Computed values

K2Ga2O9P2 [P-1, #2] by DFT (r2SCAN) => distance to the next valence band 0.01 eV
Pd7P2Te [I4/mmm, #139] by DFT (r2SCAN) => unscreened plasma energy of free electrons 4.35 eV, least unscreened plasma energy over polarisations 2.32 eV, lowest plasmon 16.33 eV, plasmonic quality −ε1/ε2 at 633 nm 0.19, sunlight absorbed by an opaque piece 41 %, daylight through a 10 nm film 33 %
scandium oxide fluoride (ScOF) [Pmmn, #59] by r2SCAN+rVV10 shifted to the HSE06 gap => refractive index at 589 nm (along a) 1.84, refractive index at 589 nm (along b) 1.92, refractive index at 589 nm (along c) 1.76
Zr4IrPd3 [Pm] by DFT (r2SCAN) => states at Fermi level with spin-orbit coupling 0.70 per eV per atom